[LDA+SOC] Al₂AsBi [P3m1]: E_form = -0.11 eV per atom